DFT results

Within BEEF-vdW on rescaled rev-vdW-DF2 geometries, atomic S on the TiN(100) surface (1.4 sulfur atoms per square nanometre, energetically most favourable site) (remark: the same calculation in rev-vdW-DF2 missed its lab check on pure metals) is found to have an adsorption energy (S taken from gaseous H2S minus H2, negative if exothermic) of -0.66 eV.
Within r²SCAN, an In atom (neighbours O at 2.01, 2.03, 2.24 and 2.43 Å; nearest metal In at 2.99 Å; 3.12 Å from the defect) with the most spin in its sphere at an O vacancy holding one H (charge 0; as H on metal; the missing O was bonded to 3 In; nearest metals In at 2.1 Å, In at 2.1 Å, In at 2.2 Å, In at 3.1 Å and Zn at 3.5 Å) in amorphous In-Zn oxide (In:Zn = 5:1) (remark: a learned potential made the glass; the structure isn't a minimum in HSE06; it may ionize in a larger cell; this form is never the stable one in HSE06) is found to have a net s spin on the atom (in its PAW sphere) of 0.089 electrons, a net p spin on the atom (in its PAW sphere) of 0.082 electrons and a net d spin on the atom (in its PAW sphere) of 0.004 electrons.
Within RPBE, orthorhombic Si₂N₂O in Cmc2₁, no. 36 (sinoite-type, axes ordered c < b < a, [010] uniaxial tension, transverse and shear stresses relaxed) is found to have a true tensile stress (at 1% tensile strain) of 2.21 GPa, a true tensile stress (at 2.5% tensile strain) of 5.61 GPa, a true tensile stress (at 5% tensile strain) of 11.3 GPa, a true tensile stress (at 7.5% tensile strain) of 16.9 GPa, a true tensile stress (at 10% tensile strain) of 22.2 GPa and a true tensile stress (at 12.5% tensile strain) of 27.3 GPa.
An O atom (bonded to 3 Ga; 3.14 Å from the defect) at interstitial H (charge -1; as H on metal; nearest metals Zn at 1.8 Å, In at 1.9 Å, Ga at 2.9 Å, Zn at 2.9 Å and In at 3.1 Å) in non-crystalline In–Ga–Zn oxide with [In]:[Ga]:[Zn] = 1:4:1 was studied in LAK on r²SCAN geometries (remark: such values missed their lab check; a learned potential made the glass; usually not the lowest form at this charge), where its quadrupole coupling C_Q of ¹⁷O equals 3.94 MHz.
Sc on Pb's site in tetragonal PbTiO3 in P4mm was studied in HSE, where its distance from the Sc atom to its nearest neighbour, O (charge +1) equals 2.07 Å, its displacement of the Sc atom from the lattice site (charge +1) equals 0.49 Å, its distance from the Sc atom to its nearest neighbour, O (charge 0) equals 2.08 Å and its displacement of the Sc atom from the lattice site (charge 0) equals 0.49 Å.
The etch reaction HfF4(s) + 2 THF(g) → HfF4(THF)2(g) of HfF₄ bulk phase in C2/c was studied in r²SCAN+rVV10, where its overall reaction energy per atom removed equals 0.65 eV.
Within r²SCAN on HSE06 geometries, Co in an interstitial position (Coᵢ) in GaAs (charge +1, spin 1, about Td symmetry, nucleus: As with 4 Ga at 2.41 to 2.46 Å, 4.98 Å from the atom with the most spin, mean of 4 alike) is found to have a quadrupole coupling eQVzz/h of ⁷⁵As of 30.7 MHz and a net spin on the atom (in its Voronoi cell) of -0.001 electrons.
Within rev-vdW-DF2//r²SCAN+rVV10, the ligand transfer F* + ZrCl4 → Cl* + ZrFCl3, which hands Cl to a top Zn atom (originally bonded to 4 F and 1 O) on F-terminated wurtzite ZnO(10-10) with 11.9 F/nm² (periodic surface cell, 1.34 nm² in area) (remark: r2SCAN+rVV10 missed its lab check on barriers; a higher saddle may lie on the way; a more strongly bound state lies off this path; the surface is metastable, as it has a lower form) is found to have an overall barrier (largest rise from any state to a later one, desorption included) of 1.11 eV.